DFT results

W3Ru3Pt2 [Pmmm] by r2SCAN → NN W–Ru separation 2.71 Å, NN Ru–Pt separation 2.72 Å, NN W–Pt separation 2.76 Å
C5H8BrIN2OS [P-1] by r2SCAN+rVV10 → NN H–Br separation 2.59 Å
Ni2CuAl2 [C2/c] by r2SCAN → NN Cu–Al separation 2.47 Å, NN Ni–Ni separation 2.48 Å
Ir$_{5}$La$_{12}$Pt$_{2}$ [C2/m] by r2SCAN → NN La–Ir separation 2.80 Å, NN La–Pt separation 2.91 Å
Cu$_{2}$LaRh [Pmmn] by r2SCAN → NN Cu–Cu separation 2.45 Å, NN Rh–Cu separation 2.58 Å, NN La–Rh separation 2.80 Å
Cs$_{2}$Ni$_{2}$PaS$_{4}$ [C2/m] by r2SCAN → NN Ni–S separation 2.30 Å, NN Pa–S separation 2.65 Å, NN Cs–S separation 3.38 Å
AsFe$_{13}$Pr$_{6}$ [I4/mcm] by r2SCAN → NN Fe–Fe separation 2.43 Å, NN Pr–Fe separation 3.04 Å, NN Pr–As separation 3.25 Å
BaCuCrTe3 [P21/m] by r2SCAN+rVV10 → NN Cu–Te separation 2.62 Å, NN Cr–Te separation 2.74 Å, NN Ba–Te separation 3.44 Å
Pd4Cu3Ag [P4/mmm] by r2SCAN → NN Pd–Cu separation 2.58 Å, NN Pd–Ag separation 2.69 Å
Ca$_{2}$HfO$_{6}$Sn [P2$_{1}$/c] by r2SCAN → NN Sn–O separation 2.06 Å, NN Hf–O separation 2.08 Å, NN Ca–O separation 2.33 Å
Ge$_{2}$Te$_{2}$Zr$_{5}$ [Cmce] by r2SCAN → NN Ge–Ge separation 2.67 Å, NN Zr–Ge separation 2.76 Å, NN Zr–Te separation 2.94 Å
BaCu$_{2}$InSe$_{4}$ [I-42m] by r2SCAN+rVV10 → NN Cu–Se separation 2.51 Å, NN In–Se separation 2.60 Å, NN Ba–Se separation 3.22 Å
K2USe3 [C2/m] by r2SCAN+rVV10 → NN U–Se separation 2.86 Å, NN K–Se separation 3.14 Å
Bi$_{2}$BrIrS$_{4}$ [C2/m] by r2SCAN+rVV10 → NN Ir–S separation 2.39 Å, NN Bi–S separation 2.65 Å, NN Bi–Br separation 3.17 Å
B$_{2}$PTa$_{5}$ [I4/mcm] by r2SCAN → NN B–B separation 2.05 Å, NN Ta–B separation 2.41 Å, NN Ta–P separation 2.62 Å
MnPu$_{2}$Rb$_{2}$Se$_{6}$ [C2/m] by r2SCAN+rVV10 → NN Mn–Se separation 2.71 Å, NN Pu–Se separation 2.83 Å, NN Rb–Se separation 3.41 Å